Computed values

* gas-phase abstraction from ScBr₃ by atomic hydrogen to form ScBr₂ and HBr: ωB97X-D3(BJ) Sc–Br bond distance (reacting bond, first reactant) 2.41 Å, Mayer bond order in reactant 1 of the Sc–Br bond involved in the reaction 1.12, Hirshfeld charge q_Sc in reactant 1 0.59 e